Simulation summary

Q: What does r2SCAN+rVV10 give for the reaction Mo(PhEt)2 → C16H19Mo* + H* (by C-H scission; Mo(PhEt)2 = bis(ethylbenzene)molybdenum) at a full inhibitor layer of 3-hexyne (bound by hexyne → C6H9* + ½ H2; 3.4 per nm²), less one molecule per cell, on bare W(110) slab (1.48 nm² surface unit cell)?
A: The Bader charge of the reacting W atom at the transition state is 0.17 e, the Bader charge of the reacting C atom at the transition state is -0.29 e and the Bader charge of the reacting H atom at the transition state is -0.22 e.